Computed values

* low-density amorphous InGaZnO$_4$ (5.53 g/cm³), O atom (bonded to 2 In and 1 Ga; 2.87 Å from the defect) at interstitial H (charge -1; as a hydroxyl; nearest metals Ga at 2.6 Å, Ga at 2.7 Å, Zn at 2.8 Å, In at 2.9 Å and In at 3.0 Å): r²SCAN (remark: such values missed their lab check; a learned potential made the glass; metals trap two of the electrons, and in HSE06 such forms are almost never as stable as charge +1; includes a lasting rearrangement of the glass) quadrupole coupling C_Q of ¹⁷O 4.91 MHz, field-gradient asymmetry η 0.47
* titanium disilicide in Fddd, No. 70, P on Si's site at the stacking fault on (001), 1/4[110] translation, with b the shortest axis and c the longest: r²SCAN Bader charge of P (on the site nearest the fault plane) -1.16 e, distance from P to its nearest atom (on the site nearest the fault plane) 2.519 Å, Bader charge of P (far from the fault) -1.16 e, distance from P to its nearest atom (far from the fault) 2.498 Å, relaxation volume (far from the fault) -1.7 Å³
* tetragonal hafnium dihydride, cell and coordinates from the r²SCAN meta-GGA: r2SCAN+SOC + Boltzmann transport with a constant relaxation time (remark: the same calculation in r2SCAN missed its lab check on Hall coefficients for a constant mean free path) ordinary weak-field Hall coefficient at 295 K (negative if electron-like) (field along a) -7.53 ×10⁻¹⁰ m³/C, ordinary weak-field Hall coefficient at 295 K (negative if electron-like) (field along c) -16.9 ×10⁻¹⁰ m³/C, ordinary weak-field Hall coefficient at 295 K (negative if electron-like) (averaged over directions) -10.6 ×10⁻¹⁰ m³/C
* atomic N adsorbed on hydroxylated wurtzite ZnO(0001), with 5.6 bridging OH per nm², coverage 0.92 per nm²: r2SCAN+rVV10 (remark: the slab has an unscreened polarization field; a bond of the surface opens) net Bader charge on the adsorbate -0.45 e, vacuum level shift on adsorption 0.75 eV, magnitude of the adsorbate's Hirshfeld spin moment 0.69 μB
* gaseous Fe(CO)3(NMe3), name: tricarbonyl(trimethylamine)iron: binary-encounter-Bethe (BEB) theory on Hartree-Fock orbitals with an ωB97M-V threshold (remark: not checked against measurements; Hartree-Fock's electronic state may differ from DFT's) peak total electron-impact ionization cross section 20.4 Å², electron energy at the peak of the ionization cross section 91 eV
* wurtzite aluminum nitride, defect pair of germanium substituting for aluminum and a nitrogen interstitial ($\mathrm{Ge_{Al}}$–$\mathrm{N_{i}}$), ground-state structure at each charge state q: r²SCAN (remark: not checked against measurements) relaxation volume (charge 0) 10.8 Å³, slope of the formation energy with tensile biaxial strain in the (001) plane (charge 0) -258 meV/%, slope of the formation energy with tensile strain under uniaxial stress along [100] (charge 0, minimum over orientations) -134 meV/%, slope of the formation energy with tensile strain under uniaxial stress along [100] (charge 0, maximum over orientations) -7 meV/%
* Ga-doped stepped Ir(211) (one dopant atom on the Ir site 2.2 Å below the surface): RPBE on rescaled rev-vdW-DF2 geometries (remark: the same calculation in rev-vdW-DF2 missed its lab check on pure metals) substitution energy (Ga taken from gaseous GaH3 minus 3/2 H2, Ir returned to solid Ir) -1.81 eV, segregation energy (from the like site 4.6 Å deep, negative if this site is favored) -0.48 eV
* low quartz (silica), defect pair of gallium substituting for silicon and hydrogen at an interstitial site ($\mathrm{Ga_{Si}}$–$\mathrm{H_{i}}$), charge 0, atom: O with 1 H at 0.98 Å, 1 Si at 1.68 Å and 1 Ga at 1.99 Å, 1.0 Å from the defect: PBEsol ΔSCF on r2SCAN geometries (remark: such values missed their lab check) core-level O 1s binding-energy shift (relative to the perfect crystal) 1.65 eV